Calculated properties

NbRu (P4/mmm), at 12 GPa / rSCAN / electronic density of states near the Fermi level (within about 0.2 eV): 1.069 states/eV per atom / average electron speed at the Fermi level: 5.031 10⁵ m/s
In₂CTe (R3m, #160), (0001) plane strained biaxially by -1% / PBEsol / electronic density of states near the Fermi level (within about 0.2 eV): 0.022 states/eV per atom / total energy per atom referenced to zero strain: 2.284 meV atom⁻¹ / average in-plane stress (tensile positive): -1.454 GPa
VTe₂, free-standing 2D crystal, constrained to the CrTe₂ lattice / WC (remark: doubtful) / electronic density of states near the Fermi level (within about 0.2 eV): 0.614 states/eV per atom / degree of spin polarisation around E_F: 10.44 %
Ta2Zr3CN4 (I4/mmm) / r²SCAN / electronic density of states near the Fermi level (within about 0.2 eV): 0.288 states/eV per atom
CuCoTi₂ (P4/mmm, #123), +1% axial strain in the [100] direction / PBEsol / electronic density of states near the Fermi level (within about 0.2 eV): 1.158 states/eV per atom / average electron speed at the Fermi level: 2.683 10⁵ m/s / total energy per atom referenced to zero strain: 0.309 meV atom⁻¹ / uniaxial stress (tension positive): 1.254 GPa
CrZrHfN₃ (Imm2, #44), at a pressure of 8 GPa / PBE+rVV10L (remark: doubtful) / electronic density of states near the Fermi level (within about 0.2 eV): 0.414 states/eV per atom
Ga₂NP (P3̄m1, #164) / vdW-DF-cx / electronic density of states near the Fermi level (within about 0.2 eV): 0.324 states/eV per atom / average electron speed at the Fermi level: 9.167 10⁵ m/s
SnGe₇Si₂ (R3m, #160), (0001) plane strained biaxially by +0.75% / PBE (remark: doubtful) / electronic density of states near the Fermi level (within about 0.2 eV): 0.040 states/eV per atom